First-principles data

the gas-phase reaction TiBr(NMe2)3 → TiBr(NMe2)2 + NMe2 by PBE0-D3(BJ) (remark: not checked against measurements) => bond dissociation enthalpy at 298 K 317.0 kJ/mol, reaction entropy at 298 K and 1 bar 212 J/(mol K)
monoclinic HfO2 [P21/c], In on Hf's site next to a vacancy of O, charge -2, spin 1/2, on the O site with 3 Hf at a mean 2.08 Å, about C1 symmetry, nucleus: In with 3 O at 2.17 to 2.36 Å, part of the defect, 3.06 Å from the atom with the most spin by PBEsol on HSE06 geometries (remark: the isotropic part lacks core polarization) => isotropic ¹¹⁵In hyperfine coupling a -168 MHz, axial ¹¹⁵In hyperfine coupling b (A∥ = a + 2b) 16.4 MHz